Calculated properties

Calculations on the Σ17 (334)[1-10] symmetric tilt grain boundary in bcc Ta with DFT-r2SCAN (remark: not checked against measurements) yield a work of cohesion of the perfect crystal across the grain-boundary planes of 5.93 J/m^2.

With DFT-r2SCAN, we obtain for the (771) grain boundary (Σ = 99, symmetric tilt about [1-10]) in f.c.c. gold (remark: not checked against measurements) a work of cohesion of the perfect crystal across the grain-boundary planes of 2.14 J/m^2.

With DFT-r2SCAN, we obtain for the Σ3 (110) twist grain boundary in bcc Fe (remark: not checked against measurements) a work of cohesion of the perfect crystal across the grain-boundary planes of 5.05 J/m^2.

With DFT-r2SCAN, we obtain for the (503) symmetric tilt boundary about the [010] axis in β-phase Sn (remark: not checked against measurements) a work of cohesion of the perfect crystal across the grain-boundary planes of 0.90 J/m^2.

Calculations on the (31-44) twin boundary in hcp Zr with DFT-r2SCAN (remark: not checked against measurements) yield a work of cohesion of the perfect crystal across the grain-boundary planes of 3.63 J/m^2.

With DFT-r2SCAN, we obtain for the (-113) twin boundary of monoclinic HfO$_{2}$ (remark: not checked against measurements) a work of cohesion of the perfect crystal across the grain-boundary planes of 4.14 J/m^2.

Calculations on the Σ19 (331)[1-10] symmetric tilt grain boundary in bcc Nb with DFT-r2SCAN (remark: not checked against measurements) yield a work of cohesion of the perfect crystal across the grain-boundary planes of 4.87 J/m^2.